When Ca2ThSi8O20 (I422) is calculated with DFT-r2SCAN, the Ca c-axis RMS displacement at 298 K is 0.102 Å, the 298 K rms displacement ⟨u_⊥c²⟩^(1/2) of calcium atoms is 0.092 Å, the Th c-axis RMS displacement at 298 K is 0.073 Å, the 298 K rms displacement ⟨u_⊥c²⟩^(1/2) of thorium atoms is 0.058 Å, the Si c-axis RMS displacement at 298 K is 0.075 Å and the 298 K rms displacement ⟨u_⊥c²⟩^(1/2) of silicon atoms is 0.072 Å.